Within r2SCAN+rVV10 on rev-vdW-DF2 geometries, an ordered monolayer of the phosphonic acid C12H27O3P (R-PO(OH)2 → RPO3H* + ½ H2, R = dodecyl) on clean cobalt (0001) surface (1-molecule cell, 3.17 molecules/nm²) (remark: not checked against measurements; uncertain by about 0.2 μB) is found to have an adsorbate-induced shift in the spin moment of the FM slab of 0.4 μB per molecule.